First-principles data

formula  case  method  remark  log10 of the rate constant of molecular desorption in s⁻¹ (150 °C)  log10 of the rate constant of molecular desorption in s⁻¹ (250 °C)  log10 of the rate constant of molecular desorption in s⁻¹ (350 °C)  log10 of the rate constant of molecular desorption in s⁻¹ (450 °C)
OH-terminated amorphous SiO2 (4.1 OH nm⁻²)  full inhibitor layer of imidazole (bound by imidazole → imidazole*), 1.45 nm² cell, 4.8 molecules per nm²  transition-state theory on HSE06-D3(BJ)//r²SCAN+rVV10  r2SCAN+rVV10 missed its lab check on layers' densities and losses; one patch of a glass that a learned potential made; the slab has a lower form; this layer may not form  8.4  10.1  11.2  11.9